When Sr substituting for Ga in beta-Ga₂O₃ (charge +1, spin 1, on the Ga site with 6 O at a mean 2.00 Å, about Cs symmetry, nucleus: Ga with 4 O at 1.82 to 1.87 Å, 2.9 Å from the atom with the most spin, mean of 2 alike) is calculated with r2SCAN on HSE06 geometries (remark: a lower, rearranged state exists; the isotropic part lacks core polarization; in a test radical the isotropic part was over 25% off the all-electron value), the A_iso(⁶⁹Ga) is -20.9 MHz and the dipolar hyperfine coupling T(⁶⁹Ga) (A∥ = A_iso + 2T) is -0.45 MHz.

We ran r2SCAN on HSE06 geometries on Sn on Ga's site next to interstitial H in wurtzite GaN (P63mc) (charge +1, spin 1/2, about Cs symmetry, nucleus: Ga with 4 N at 1.93 to 1.95 Å, 3.27 Å from the atom with the most spin, mean of 2 alike) (remark: this charge is never the stable one; the isotropic part lacks core polarization; in a test radical the isotropic part was over 25% off the all-electron value) and found that its A_iso(⁶⁹Ga) is 34.9 MHz and its dipolar hyperfine coupling T(⁶⁹Ga) (A∥ = A_iso + 2T) is 3.19 MHz.

When Mg on Ga's site next to O on P's site in zinc-blende GaP (F-43m) (charge -1, spin 1/2, about Cs symmetry, nucleus: Ga with 4 P at 2.35 to 2.36 Å, 3.87 Å from the atom with the most spin, mean of 2 alike) is calculated with hybrid DFT (HSE06) (remark: the isotropic part lacks core polarization), the A_iso(⁶⁹Ga) is 141 MHz and the dipolar hyperfine coupling T(⁶⁹Ga) (A∥ = A_iso + 2T) is 6.29 MHz.

When O on As's site next to Si on As's site in zinc-blende GaAs (F-43m) (charge -1, spin 1/2, about C1 symmetry, nucleus: Ga with 3 As at 2.46 to 2.47 Å, with the most spin) is calculated with hybrid DFT (HSE06) (remark: this charge is never the stable one; the isotropic part lacks core polarization), the A_iso(⁶⁹Ga) is 1823 MHz and the dipolar hyperfine coupling T(⁶⁹Ga) (A∥ = A_iso + 2T) is 77.1 MHz.